Calculated properties

CuAgZnGeS4 (I-4) was studied in mBJ, where its theoretical bandgap energy equals 1.22 eV.
In experiments on unstrained Bi2S3 (Pnma), the band gap is 1.3 eV (298 K). Within evGW0@r2SCAN, bismuthinite (Bi2S3) (Pnma) (+0.75% biaxial strain in the (100) plane) is found to have a theoretical bandgap energy of 1.92 eV.
InLaSe2 (P21) was studied in HSE06 hybrid DFT, where its theoretical bandgap energy equals 0.55 eV.
LaLiO6Sn2 (R3) was studied in ωB97X, where its theoretical bandgap energy equals 9.03 eV.